We ran DFT (r2SCAN) on Al2AgTi (No. 123) and found that its volume per atom is 16.1 A^3/atom.
When chalcopyrite CdSiP2 (-1% (001) biaxial strain) is calculated with hybrid DFT (HSE06), the calculated band-gap energy is 2.14 eV. In the lab, unstrained CdSiP2 (chalcopyrite, I-42d) shows a band gap of 2.2 eV (0 K).
When InAgZr (No. 216) is calculated with HSEsol (remark: without LO-TO splitting), the highest optical phonon frequency at Γ is 194 cm-1.
When PtCuW2 (No. 123) is calculated with DFT (r2SCAN), the orientationally averaged unscreened plasma frequency is 6.378 eV, the free-carrier plasma energy in the ab plane is 6.597 eV, the intraband plasma frequency ωp (E ∥ c) is 5.915 eV, the direction-averaged resistivity scaling figure of merit (ρ0λ) is 7.285 10⁻¹⁶ Ω m², the ρλ figure of merit for basal-plane transport is 6.692 10⁻¹⁶ Ω m² and the ρλ figure of merit for c-axis transport is 8.853 10⁻¹⁶ Ω m².
We ran AM05 on MoNb2Zr3N6 (No. 156) and found that its volume per atom is 10.9 A^3/atom.
When CaGeTe2 (R-3m) (at 3 GPa) is calculated with DFT (r2SCAN), the static dielectric constant κ is 46.2.
When MnFe7 (No. 229) is calculated with DFT (r2SCAN) (remark: without LO-TO splitting), the highest optical phonon frequency at Γ is 312 cm-1.
When Mg2Ge2P3N (No. 5) is calculated with hybrid DFT (HSE06) (remark: doubtful: it includes the strain energy of another functional's geometry), the formation energy referenced to the I-42d phases of MgGeP2 and MgGeN2 is 82.27 meV per atom.
We ran DFT-PBEsol on Ti4GaC2P (P-6m2) and found that its calculated band-gap energy is 0.00 eV.
When FeBa2O3 (No. 71) is calculated with DFT (r2SCAN) (remark: doubtful), the volume per atom is 17.5 A^3/atom.
When ZnCoHf (No. 63) (uniaxially strained by +0.75% along [100]) is calculated with SevenNet-l3i5 (machine-learned potential), the energy relative to the unstrained structure is 0.325 meV per atom and the uniaxial stress (+ tensile, − compressive) is 0.919 GPa.
When ordered Al0.5Ga0.5N (No. 160) is calculated with DFT (r2SCAN), the softest optical mode frequency at q = 0 (negative if unstable) is 117.8 cm-1.
We ran r²SCAN+SOC on InGa3PBi3 (No. 156) and found that its E_f is 0.01 eV/atom.
We ran DFT (r2SCAN) on BaPdO3 (C2/m) (remark: doubtful) and found that its hole effective mass mh* harmonically averaged over directions is 2.414 m₀.
When ZnCu2Au (No. 119) is calculated with DFT-PBEsol, the direction-averaged resistivity scaling figure of merit (ρ0λ) is 7.737 10⁻¹⁶ Ω m², the ρλ figure of merit for basal-plane transport is 8.152 10⁻¹⁶ Ω m², the ρλ figure of merit for c-axis transport is 7.021 10⁻¹⁶ Ω m², the ν_VRH is 0.383, the isotropic aggregate VP is 4.143 km/s and the polycrystalline transverse sound velocity is 1.801 km/s.
When Hg3SSe2 (Cc) is calculated with DFT-PBEsol, the Hill shear modulus is 14.68 GPa, the VRH-averaged elastic modulus E is 40.40 GPa, the ν_VRH is 0.376, the isotropic aggregate VP is 3.050 km/s, the polycrystalline transverse sound velocity is 1.360 km/s and the ΘD (elastic) is 151.2 K.